FeMnGe₂ in P4/mmm / PBEsol / bulk modulus: 189 GPa
TaCu2 in Fd-3m / MACE-MPA-0 (machine-learned potential) / bulk modulus: 164 GPa
ordered Mg₀.₅Zn₀.₅Pd in Pm3̄m / SevenNet-0 (machine-learned potential) / bulk modulus: 118 GPa
GaFe₆Ge in P6̄m2 / PET-OMat-S (machine-learned potential) / bulk modulus: 123 GPa
InZnCsCl₆ in P312 / optPBE-vdW / bulk modulus: 20 GPa
AlCr₂ScO₆ in R3 / PBEsol / bulk modulus: 224 GPa
pyrite-type RuS2 in Pa-3 / rev-vdW-DF2 / bulk modulus: 180 GPa
MgGa2S2Se2 in P1 / HSE06 / bulk modulus: 39 GPa
GaCu₂Pt₂ in R3̄m / r²SCAN / bulk modulus: 184 GPa
Mg₄SrGe₃ in P4/mmm / HSE06 / bulk modulus: 52 GPa
ZnCN₂ (zinc carbodiimide) in P6₃/mmc / LDA / bulk modulus: 136 GPa
Ba4Zr3Se10 in I4/mmm / MACE-MPA-0 (machine-learned potential) / bulk modulus: 51 GPa
Zn₅Ag in P4/mmm / PET-OMAD-S (machine-learned potential) / bulk modulus: 101 GPa
WAs₂ (tungsten diarsenide) in Pa3̄ / PET-MAD-S 1.6 (machine-learned potential) / bulk modulus: 150 GPa
BiHfMg in P4/nmm / r²SCAN / bulk modulus: 71 GPa
HgMg₃TeSe₃ in Ima2 / PET-OMat-S (machine-learned potential) / bulk modulus: 41 GPa
ScGa in Pnma / MACE-MPA-0 (machine-learned potential) / bulk modulus: 74 GPa
Sc4Ag2CuAl in R-3m / HSE06 / bulk modulus: 85 GPa
BiInAg₂I₆ in R3 / PBEsol / bulk modulus: 13 GPa
AlAuV₄Ge₂ in P6̄m2 / MACE-MPA-0 (machine-learned potential) / bulk modulus: 148 GPa
Cd₄MgS₃Se₂ in R3m / PET-OMAD-S (machine-learned potential) / bulk modulus: 55 GPa
BiNaCs₂ in P6₃/mmc / HSE06 / bulk modulus: 10 GPa
MoV₅ in P3̄m1 / r²SCAN / bulk modulus: 206 GPa
V₂HfC₂ in Immm / MACE-MPA-0 (machine-learned potential) / bulk modulus: 201 GPa